| Crystal | Space group | Method | Remark | net spin moment [μB/atom] |
|---|---|---|---|---|
| Ca2Cu2Si | C2/c | r²SCAN | - | 0.0 |
| BaAgSF | P4/nmm, no. 129 | r²SCAN+rVV10 | - | 0.0 |
| YPt₂Al | P6₃/mmc, no. 194 | r²SCAN | - | 0.0 |
| Y₃O₄Br | Cmcm, no. 63 | HSE | - | 0.0 |
| Ni₇GaAs₂ | I4/mmm, no. 139 | r²SCAN | - | 0.0 |
| Ho2C2Se | C2/c | r²SCAN | 4f moments left out | 0.0 |
| Zr₃Co₈Cu | R3̄m, no. 166 | r²SCAN | the magnetic order is undecided | 0.0 |
| Na₄UMo₄O₁₆ | I4₁/a, no. 88 | r²SCAN | - | 0.0 |
| L10 PdAg | P4/mmm, no. 123 | r²SCAN | - | 0.0 |
| HfSeI | P4₂/mmc, no. 131 | r²SCAN | - | 0.0 |
| Sc4Fe4Ge7 | I4/mmm | r²SCAN | - | 0.0 |
| Nd2Bi | I4/mmm | r²SCAN+rVV10 | 4f moments left out | 0.3 |
| Lu2CSe | R-3m | r²SCAN | - | 0.0 |
| Cu8Cd4Sn3RuTe8Se8 | Imm2 | r²SCAN+rVV10 | - | 0.0 |
| Ti3InC2 | P63/mmc | GGA-PBEsol | - | 0.0 |
| LiThCu₄ | F4̄3m, no. 216 | r²SCAN | - | 0.0 |
| Nb7Co6 | R-3m | r²SCAN | - | 0.0 |
| Zr₂GeTe | P6₃/mmc, no. 194 | r²SCAN+rVV10 | - | 0.0 |
| HfNi₃ | Pmmn, no. 59 | r²SCAN+rVV10 | - | 0.0 |
| NbSe₅ | C2/m, no. 12 | rev-vdW-DF2 | - | 0.0 |
| Ca₂Rh₃Sn₅ | Cmc2₁, no. 36 | r²SCAN | - | 0.0 |
| NaGdCu2P2 | P-3m1 | r²SCAN | the magnetic order is undecided | 1.2 |
| La₃ZrO | Pm3̄m, no. 221 | r²SCAN+rVV10 | - | 0.0 |
| berlinite-type gallium phosphate | - | r²SCAN+rVV10 | - | 0.0 |
| Sr₂CdIn₃ | P3m1, no. 156 | r²SCAN+rVV10 | - | 0.0 |
| BaZnPF | P4/nmm | HSE | - | 0.0 |
| Cu6ZnO8 | Fm-3m | r²SCAN | the magnetic order is undecided | 0.1 |
| Y₂Ge₃ | Immm, no. 71 | r²SCAN | - | 0.0 |
| Ba₂Zn₅Ge₃ | P4mm, no. 99 | r²SCAN+rVV10 | - | 0.0 |
| Cu₂GaBO₄ | I4̄, no. 82 | r²SCAN | - | 0.0 |
| Cu₂SiO₃ | P2₁2₁2₁, no. 19 | r²SCAN | - | 0.0 |
| Ag₃BiTe₄ | P2/m, no. 10 | r²SCAN+rVV10 | - | 0.0 |